{"compound": "monoclinic InSc₂Cu₃O₆", "space_group": "C2/m", "method": "HSE06 hybrid DFT", "remark": "doubtful: it includes the strain energy of another functional's geometry", "energy of mixing from CuInO2 and CuScO2 in the R-3m structure [meV/atom]": 17.73}